We ran r2SCAN meta-GGA on BaAg2Ge2 [I4/mmm, tetragonal] and found that its mean onsite force constant of the barium atoms is 75 N/m, its mean onsite force constant of the silver atoms is 48 N/m and its mean onsite force constant of the germanium atoms is 86 N/m.

We ran r2SCAN+U on orthorhombic YMnO3 [Pnma, orthorhombic] and found that its mean onsite force constant of the yttrium atoms is 211 N/m, its mean onsite force constant of the manganese atoms is 333 N/m and its mean onsite force constant of the oxygen atoms is 178 N/m.

When BeIn2Se4 [I-42m] is calculated with r2SCAN+rVV10, the mean onsite force constant of the beryllium atoms is 109 N/m, the mean onsite force constant of the indium atoms is 145 N/m and the mean onsite force constant of the selenium atoms is 127 N/m.

When K4ZnP2 [R-3m, rhombohedral] is calculated with r2SCAN+rVV10, the mean onsite force constant of the potassium atoms is 27 N/m, the mean onsite force constant of the zinc atoms is 138 N/m and the mean onsite force constant of the phosphorus atoms is 95 N/m.

We ran r2SCAN+rVV10 on CdZnTeSe [R3m, rhombohedral] and found that its mean onsite force constant of the cadmium atoms is 86 N/m, its mean onsite force constant of the zinc atoms is 90 N/m, its mean onsite force constant of the tellurium atoms is 121 N/m and its mean onsite force constant of the selenium atoms is 124 N/m.

We ran r2SCAN meta-GGA on pyrochlore Ho2Sn2O7 and found that its mean onsite force constant of the holmium atoms is 181 N/m, its mean onsite force constant of the tin atoms is 463 N/m and its mean onsite force constant of the oxygen atoms is 214 N/m.

When MgZrRhAl [F-43m, cubic] is calculated with r2SCAN meta-GGA, the mean onsite force constant of the magnesium atoms is 123 N/m, the mean onsite force constant of the zirconium atoms is 210 N/m, the mean onsite force constant of the rhodium atoms is 117 N/m and the mean onsite force constant of the aluminum atoms is 115 N/m.

When MgCd2ZnO4 [Imma, orthorhombic] is calculated with r2SCAN meta-GGA, the mean onsite force constant of the magnesium atoms is 133 N/m, the mean onsite force constant of the cadmium atoms is 156 N/m, the mean onsite force constant of the zinc atoms is 111 N/m and the mean onsite force constant of the oxygen atoms is 130 N/m.

When TlScTe2 [R-3m] is calculated with r2SCAN+rVV10, the mean onsite force constant of the thallium atoms is 25 N/m, the mean onsite force constant of the scandium atoms is 83 N/m and the mean onsite force constant of the tellurium atoms is 74 N/m.

We ran r2SCAN+U on CsNi2F6 [Fd-3m] and found that its mean onsite force constant of the cesium atoms is 22 N/m, its mean onsite force constant of the nickel atoms is 341 N/m and its mean onsite force constant of the fluorine atoms is 99 N/m.

When Pt6Si5 [P21/m, monoclinic] is calculated with r2SCAN meta-GGA, the mean onsite force constant of the platinum atoms is 187 N/m and the mean onsite force constant of the silicon atoms is 172 N/m.

When Ca5Sn2P6 [Pbam, orthorhombic] is calculated with r2SCAN meta-GGA, the mean onsite force constant of the calcium atoms is 69 N/m, the mean onsite force constant of the tin atoms is 180 N/m and the mean onsite force constant of the phosphorus atoms is 107 N/m.

When HgBeTe2 [I-42d, tetragonal] is calculated with r2SCAN+rVV10, the mean onsite force constant of the mercury atoms is 68 N/m, the mean onsite force constant of the beryllium atoms is 95 N/m and the mean onsite force constant of the tellurium atoms is 124 N/m.

We ran r2SCAN+U on Cr(SO4)F [C2/c, monoclinic] and found that its mean onsite force constant of the chromium atoms is 387 N/m, its mean onsite force constant of the sulfur atoms is 1229 N/m, its mean onsite force constant of the oxygen atoms is 390 N/m and its mean onsite force constant of the fluorine atoms is 153 N/m.

We ran r2SCAN meta-GGA on NASICON-type NaTi2(PO4)3 and found that its mean onsite force constant of the sodium atoms is 42 N/m, its mean onsite force constant of the titanium atoms is 388 N/m, its mean onsite force constant of the phosphorus atoms is 982 N/m and its mean onsite force constant of the oxygen atoms is 350 N/m.

We ran r2SCAN meta-GGA on CuSc5S8 [F-43m] and found that its mean onsite force constant of the copper atoms is 44 N/m, its mean onsite force constant of the scandium atoms is 144 N/m and its mean onsite force constant of the sulfur atoms is 121 N/m.

When Gd4GeO8 [Pnma] is calculated with r2SCAN meta-GGA, the mean onsite force constant of the gadolinium atoms is 234 N/m, the mean onsite force constant of the germanium atoms is 566 N/m and the mean onsite force constant of the oxygen atoms is 191 N/m.

We ran r2SCAN meta-GGA on banalsite (Na2BaAl4Si4O16) [Iba2, orthorhombic] and found that its mean onsite force constant of the sodium atoms is 45 N/m, its mean onsite force constant of the barium atoms is 109 N/m, its mean onsite force constant of the aluminum atoms is 474 N/m, its mean onsite force constant of the silicon atoms is 769 N/m and its mean onsite force constant of the oxygen atoms is 343 N/m.

We ran r2SCAN+rVV10 on Sr2CuCl6 [P21/c, monoclinic] and found that its mean onsite force constant of the strontium atoms is 73 N/m, its mean onsite force constant of the copper atoms is 115 N/m and its mean onsite force constant of the chlorine atoms is 66 N/m.

When Mn3Pd5 [Cmmm, orthorhombic] is calculated with r2SCAN meta-GGA, the mean onsite force constant of the manganese atoms is 104 N/m and the mean onsite force constant of the palladium atoms is 130 N/m.

When Zr5Ga2C3 [R-3m] is calculated with r2SCAN meta-GGA, the mean onsite force constant of the zirconium atoms is 244 N/m, the mean onsite force constant of the gallium atoms is 68 N/m and the mean onsite force constant of the carbon atoms is 209 N/m.

When Ag6MgF8 [R-3, rhombohedral] is calculated with r2SCAN meta-GGA, the mean onsite force constant of the silver atoms is 62 N/m, the mean onsite force constant of the magnesium atoms is 194 N/m and the mean onsite force constant of the fluorine atoms is 71 N/m.

When CsCl-type ScPt is calculated with r2SCAN meta-GGA, the mean onsite force constant of the scandium atoms is 115 N/m and the mean onsite force constant of the platinum atoms is 43 N/m.

We ran r2SCAN meta-GGA on pyrite-type PtP2 and found that its mean onsite force constant of the platinum atoms is 332 N/m and its mean onsite force constant of the phosphorus atoms is 271 N/m.